Calculated properties

monoclinic SnO₂ (tin dioxide) (C2/c, #15) by DFT (r2SCAN) => Sn-site bond length averaged over the 4 nearest neighbours 1.993 Å
monoclinic ZnHgSnTe₃ (Cm, #8) by DFT (r2SCAN) => Sn-site bond length averaged over the 4 nearest neighbours 3.093 Å
monoclinic ZnCdSn₂O₄ (Cm, #8) by DFT (PBE) => Sn-site bond length averaged over the 4 nearest neighbours 2.465 Å
monoclinic GeSn₅N₈ (Pm, #6) by DFT (PBE) => Sn-site bond length averaged over the 4 nearest neighbours 2.055 Å
Sn3Si5 (Cm) by DFT (PBEsol) => Sn-site bond length averaged over the 4 nearest neighbours 2.616 Å
monoclinic Ge₅Sn (P2/m, #10) by DFT (PBEsol) => Sn-site bond length averaged over the 4 nearest neighbours 2.603 Å
Sn2GeSiN4 (Cm) by DFT (PBEsol) => Sn-site bond length averaged over the 4 nearest neighbours 2.442 Å
SnSi3 (P21/m) by DFT (r2SCAN) => Sn-site bond length averaged over the 4 nearest neighbours 2.623 Å